DFT results

formula	space group	theory	remark	energy of mixing from CsPbI3 and CsPbCl3 in the Pnma structure [meV/atom]
CsPbI2Cl	Pmn21	DFT-LDA	doubtful: it includes the strain energy of another functional's geometry	14.22